Computed values

| compound | symmetry | system | method | remark | result |
|---|---|---|---|---|---|
| CaSn3O4 | - | 2D sheet, on the lattice of PbSn3O4 | rVV10 | - | theoretical band gap 1.54 eV |
| Co7Ge4 | P-6m2 | +1% biaxial strain in the (0001) plane | LDA | - | ε_zz (z normal to the (0001) plane) -0.743 % |
| AlMoN2 | P-3m1 | - | revPBE | - | DOS near E_F (about ±0.2 eV) 0.298 states/eV per atom; ⟨v_F⟩ 6.257 10⁵ m/s; Hill-averaged shear modulus G_H 196.9 GPa; Hill Young's modulus E_H 477.6 GPa; elastic constant C11 539.2 GPa; elastic constant C12 123.6 GPa |
| BiSbTe3 | - | 2D sheet | WC | doubtful | ionisation energy 5.13 eV |
| ordered GeS0.25Se0.5Te0.25 | Pm, No. 6 | -1% uniaxial strain along [100] | PBE0@PBE | doubtful: the k-points may have missed a band edge, or a crossing of bands | theoretical band gap 1.69 eV |
| YScN2 | P4/mmm, No. 123 | - | GGA-PBE | without LO-TO splitting | highest optical phonon frequency at Γ 513 cm⁻¹ |
| ordered YSc0.5In0.5N2 | I4/mmm, No. 139 | +1% biaxial strain in the (110) plane | PET-OMAD-S+D3(BJ) (machine-learned potential) | - | minimum optical phonon frequency ω_min at the Γ point (imaginary modes negative) 103.2 cm⁻¹ |
| SnSSe | - | sheet | WC+SOC | - | orientationally averaged effective hole mass (harmonic average) 0.418 m_0 |